First-principles data

Formula, Symmetry, Theory, Bulk modulus B_0 [GPa]
MgIn2GeO6, P-6m2, MACE-MPA-0 (machine-learned potential), 139
CrTi2N3, No. 71, SevenNet-l3i5 (machine-learned potential), 240
PtCu3, Pm-3m, EAM (force field), 163
In2GaAlP4, P-4m2, PET-OMat-S+D3(BJ) (machine-learned potential), 74